Simulation summary

1. Pt(CH2CCH2) adsorbed on Pt(111): rev-vdW-DF2 shortest Pt-Pt bond length at the adsorbate/surface interface 2.58 angstrom, shortest C–Pt bond length between adsorbate and surface 2.02 angstrom, maximum Pt–C bond distance in the adsorbate 2.23 angstrom, maximum C–H bond distance in the adsorbate 1.10 angstrom, maximum C-C bond length within the adsorbate 1.49 angstrom